DD-PBE0 predicts that the nitrogen-on-oxygen substitutional defect in InGaZnO4 (amorphous, low density, 5.24 g/cm³) (at an O site originally bonded to Ga at 1.83 Å, Zn at 1.98 Å, In at 2.05 Å) (remark: a learned potential made the glass; not checked against measurements, and a related check on crystals missed; one site in one model) has a ΔE for filling V_O with ½N2 (q = 0 → -1, EF = E_CBM, negative if favorable) of 0.20 eV and a ΔE for filling V_O with ½N2 (q = +2 → -1, EF = E_CBM, negative if favorable) of -1.99 eV.